Simulation summary

trigonal Zn6Se5Te in P31m | PET-OMAD-S (machine-learned potential) | wavenumber of the lowest-lying optical phonon at the Brillouin zone centre (negative if imaginary): 47.71 cm-1
Zr3TiMoC5 in Cm | HSEsol | density of states N(E) averaged over approximately EF ± 0.4 eV: 0.175 states/eV per atom
triclinic TiNb2Mo6 in P-1 | DFT (PBEsol) | density of states N(E) averaged over approximately EF ± 0.2 eV: 0.645 states/eV per atom | arithmetic mean of the Voigt and Reuss shear moduli: 92.46 GPa | Hill Young's modulus EH: 245.5 GPa | Poisson's ratio (Voigt–Reuss–Hill average): 0.328 | polycrystalline longitudinal sound velocity: 6.167 km/s | transverse sound velocity vt of the polycrystalline aggregate: 3.121 km/s
hexagonal Fe3Al2Ge in P6_3/mmc, (10-10) slab, 4.2 Å thick | HSEsol | calculated VBM–CBM gap: 0.0 eV
K2NiF4-type calcium orthosilicate in I4/mmm, Pd substituting for Ca, dopant: Pd, 10% | DFT (PBEsol) | total magnetic moment per cell: 1.999 μ_B | highest spin moment of any atom: 1.207 μ_B
triclinic Ga8Te2Se3S3 in P1, neutral Te vacancy (site 2 of 2), 32-atom supercell, referenced to the pure elements | rev-vdW-DF2 | ΔEf: 1.5 eV
tetragonal Ca2TaPt3Si4 in P-4m2 | r2SCAN+rVV10+SOC | density of states N(E) averaged over approximately EF ± 0.4 eV: 0.375 states/eV per atom
PtNi2Si4 in R-3m, (11-20) surface, 5.5 Å film | hybrid DFT (HSE06) (remark: doubtful: it includes the strain energy of another functional's geometry) | surface energy: 1.7 J/m²